We ran r2SCAN on Zr3N4 (I-43d) and found that its average volume per atom is 15.9 Å^3/atom.